Calculated properties

1. bond-breaking attack by aqueous OH⁻, with N(CH$_{3}$)$_{4}$⁺ present, on the Si–C bond of the low-k SiOCH model cluster Si(OH)$_{2}$F–CH$_{3}$, 3 further explicit waters, etchant at 1 mol/L, its parts already together, associative path: PBE0-D3(BJ)/SMD//B3LYP-D4 (remark: this method missed its lab check; B3LYP-D4 and ωB97M-V disagree, so the saddle may be misplaced) activation free energy at 25 °C (largest rise from the reactants or any earlier minimum) 131.5 kJ mol⁻¹, log10(k$_{Eyring}$/s⁻¹) per bond at 25 °C with 1 mol/L pre-associated etchant -10.2
2. the aqueous oxidation of the Si-Sb bond of Si(OH)3-SbH2 (a cluster model of antimony-doped silicon) by peracetic acid, 3 further explicit waters, etchant at 1 mol/L, one-step oxidation: ωB97M-V/C-PCM//B3LYP-D4 (remark: this method missed its lab check) Gibbs free energy of association of the separated reactants into the reactant complex at 25 °C 19.9 kJ mol⁻¹, ΔG‡ (separated-reactant reference), Si-O and Sb-O formation with Si-Sb and O-O rupture and H transfer, 25 °C 78.9 kJ mol⁻¹, product-complex free energy at 25 °C, referenced to the free reactants -410.7 kJ mol⁻¹
3. hydroxylated monoclinic HfO2(-111), with 2.3 terminal OH and 2.3 bridging OH per nm², band of the bend of CH bonded to two C and Ru (mixed with the C-C stretch of CH bonded to two C and Ru; the 2nd highest in wavenumber of 4 such; 2 modes per cell) at the reacting site after the step O-H* + Ru(EtCp)(dmpd) → O-Ru(EtCp)* + Hdmpd (dmpd = 2,4-dimethylpentadienyl), 1.3 nm² cell: r²SCAN+rVV10 (remark: not checked against measurements; the product may have lower forms) out-of-plane IR intensity per cell 0.3 km/mol
4. yttrium and molybdenum co-doped tetragonal-phase ZrO$_{2}$ (P42/nmc), at 6.25% and 3.12% of cation sites, respectively, stress-free, one quasi-random Zr29Y2MoO64 cell: HSE06 (remark: not checked against measurements) average ion-clamped dielectric constant ε$_{∞}$ 4.71
5. gaseous Sn(OH)(acac), name: (acetylacetonato)(hydroxo)tin: G0W0@ωB97X-D3(BJ)//ωB97X-D3(BJ) (remark: not checked against measurements) ionization energy of occupied level 20, counted from the highest, degenerate levels grouped 23.0 eV, ionization energy of occupied level 21, counted from the highest, degenerate levels grouped 24.3 eV, ionization energy of occupied level 22, counted from the highest, degenerate levels grouped 25.1 eV, ionization energy of occupied level 23, counted from the highest, degenerate levels grouped 29.1 eV, ionization energy of occupied level 24, counted from the highest, degenerate levels grouped 31.9 eV
6. polar o-Hf$_{0.75}$Zr$_{0.25}$O$_{2}$ with 3.12% of the cations replaced by Ge, stress-free, one quasi-random Hf23Zr8GeO64 cell: LDA (remark: not checked against measurements) average ion-clamped dielectric constant ε$_{∞}$ 5.23
7. alpha-cristobalite SiO$_{2}$ (101) surface carrying 4.9 × 10¹⁴ single silanols/cm², band of the Si-O stretch of OH bonded to Hf and Si (mixed with the torsion of OH bonded to Si; 2 modes per cell) at the reacting site before the step Hf-O-H* + HfCl4 → Hf-O-HfCl3* + HCl (earlier: HfCl4 binds at O-H and loses Cl as HCl, then H2O replaces the grafted group's Cl with OH, releasing HCl (three times)), 1.6 nm² cell: PBEsol (remark: not checked against measurements) out-of-plane IR intensity per cell 20 km/mol
8. the gas-phase insertion HfF4 + SiHCl → Hf(SiHClF)F3: transition-state theory with Eckart tunneling on PBE0-D3(BJ)//ωB97X-D3(BJ) (remark: the same calculation in ωB97M-V missed its lab check on rates; in ωB97M-V at 300 °C it's limited by collisions, so only an upper bound; overstated, as the saddle lies below the reactants; may be far slower at low pressure) log₁₀[k$_{∞}$(100 °C)/(cm³ molec⁻¹ s⁻¹)] -9.5, log₁₀[k$_{∞}$(200 °C)/(cm³ molec⁻¹ s⁻¹)] -9.5, log₁₀[k$_{∞}$(300 °C)/(cm³ molec⁻¹ s⁻¹)] -9.4, log₁₀[k$_{∞}$(400 °C)/(cm³ molec⁻¹ s⁻¹)] -9.4